First-principles data

HSE06 gives a (10-1)-oriented surface of RbMnF4·H2O [C2/c, No. 15] (outermost layer H, subsurface HO, from the bulk band edges) an ionization energy of 7.50 eV.